Computed values

* α-cristobalite SiO2(101) with 4.9 single silanols per nm², band of the symmetric C-H stretch of CH3 bonded to Al (one mode per cell) at the reacting site after the step O-SiMe3* + AlMe2(OiPr) → O-AlMe(OiPr)* + SiMe4 (earlier: SiMe3(NMe2) binds at O-H and loses NMe2 as HNMe2), 1.6 nm² cell: DFT-PBEsol (remark: not checked against measurements; the product may have lower forms; rough, from few k-points) in-plane infrared intensity Ix + Iy per cell 0.9 km/mol